Task: estimate the DFT-PBEsol result for β-Zr in Im-3m.
Answer: DOS within ~0.2 eV of E_F 1.673 states/eV per atom and average v_F 4.253 10⁵ m/s

Q: What does OFR2 give for HfMoCN in P3m1?
A: The DOS within ~0.2 eV of E_F is 0.378 states/eV per atom.

Task: estimate the v2-sregTM result for Hf2TlC in P63/mmc (-3% uniaxial strain along [0001]).
Answer: DOS within ~0.2 eV of E_F 0.254 states/eV per atom

Q: What does DFT-r2SCAN give for Fe3CoPt2 in P2/m (-2.4% biaxial strain in the (010) plane)?
A: The DOS within ~0.2 eV of E_F is 0.386 states/eV per atom, the spin polarization near the Fermi level is -38.69 % and the maximum spin magnetic moment on a single atom is 3.091 Bohr magnetons.

Task: estimate the HSE12s result for WRu8 in #139 (strained +4.5% in shear between [001] and [110]).
Answer: DOS within ~0.2 eV of E_F 0.894 states/eV per atom

Q: What does PBEsol+SOC give for Lu2C in R-3m (on the lattice of Y2C)?
A: The DOS within ~0.2 eV of E_F is 0.779 states/eV per atom.

Q: What does DFT-r2SCAN give for UCoGa in #189 ((0001) in-plane biaxial strain of +1.6%) (remark: doubtful)?
A: The DOS within ~0.2 eV of E_F is 0.660 states/eV per atom, the spin polarization near the Fermi level is 4.37 %, the maximum spin magnetic moment on a single atom is 1.830 Bohr magnetons, the strain energy per atom is 3.800 meV/atom and the mean in-plane stress σ_∥ (positive = tensile) is 2.465 GPa.

Q: What does OFR2 give for NbCu7 in #225?
A: The DOS within ~0.2 eV of E_F is 0.553 states/eV per atom, the spin polarization near the Fermi level is 34.18 % and the maximum spin magnetic moment on a single atom is 0.919 Bohr magnetons.

Task: estimate the DFT-HSE06 result for Fe6GaIn in P4/mmm (on the lattice of Fe6GaAl) (remark: doubtful: it relaxed to a cell whose proportions differ from the given one's by over 8%).
Answer: DOS within ~0.2 eV of E_F 0.329 states/eV per atom, spin polarization near the Fermi level -36.52 % and maximum spin magnetic moment on a single atom 3.040 Bohr magnetons

Task: estimate the DFT-HSE06 result for Sc3Cu2Hg in #123.
Answer: DOS within ~0.2 eV of E_F 0.474 states/eV per atom

Task: estimate the vdW-DF3-opt2 result for Y5NiSe4 in #87.
Answer: DOS within ~0.2 eV of E_F 0.679 states/eV per atom

Q: What does DFT-r2SCAN give for Mn3CuAl4 in #47 ((001) in-plane biaxial strain of +1.2%)?
A: The DOS within ~0.2 eV of E_F is 0.548 states/eV per atom, the spin polarization near the Fermi level is -32.72 % and the maximum spin magnetic moment on a single atom is 2.904 Bohr magnetons.

Task: estimate the MS0 result for ScTi2MnO6 in #146.
Answer: DOS within ~0.2 eV of E_F 0.416 states/eV per atom, spin polarization near the Fermi level 99.53 % and maximum spin magnetic moment on a single atom 4.503 Bohr magnetons

Task: estimate the SCAN result for In2CO in #166.
Answer: DOS within ~0.2 eV of E_F 0.103 states/eV per atom

Task: estimate the DFT-PBEsol result for TaNbC2 in #164 (under 8 GPa) (remark: doubtful).
Answer: DOS within ~0.2 eV of E_F 0.468 states/eV per atom

Task: estimate the SCAN+rVV10 result for ZrPd2Co in #123.
Answer: DOS within ~0.2 eV of E_F 0.394 states/eV per atom, average v_F 3.264 10⁵ m/s, spin polarization near the Fermi level -85.06 % and maximum spin magnetic moment on a single atom 1.266 Bohr magnetons